Simulation summary

the reaction Ni(EtCp)2* → Ni(cyclo[C(CHCH3)CHCHCHCH])(EtCp)* + H* on Ni/Si-terminated NiSi(010) (axes b < a < c)
functional: harmonic transition-state theory on rev-vdW-DF2
remark: this method missed its lab check on barriers
decadic logarithm of the forward rate coefficient in s⁻¹ at 200 °C: 5.8
decadic logarithm of the forward rate coefficient in s⁻¹ at 300 °C: 7.1
decadic logarithm of the forward rate coefficient in s⁻¹ at 400 °C: 7.9
log10 of the probability of reaction per surface impingement from the gas at 300 °C: 0.0

amorphous mixed oxide of indium, gallium and zinc in the atomic proportions 1:4:1, In atom (with a share of the trapped electrons; neighbours O at 2.13, 2.19 and 2.21 Å; nearest metal Ga at 2.80 Å; 4.32 Å from the defect) at interstitial H (charge -1; as a hydroxyl; nearest metals Ga at 2.3 Å, Zn at 2.6 Å, Ga at 2.6 Å, In at 2.8 Å and Zn at 2.9 Å)
functional: r2SCAN meta-GGA
remark: such values missed their lab check, which had only other elements; a learned potential made the glass; metals trap two of the electrons, and in HSE06 such forms are almost never as stable as charge +1; includes a lasting rearrangement of the glass
C_Q(¹¹⁵In): -338 MHz
quadrupolar asymmetry: 0.48